HSE06 hybrid DFT run on SrLa4AcGa5HfO18 [P3] finished: computed band gap with SOC = 5.65 eV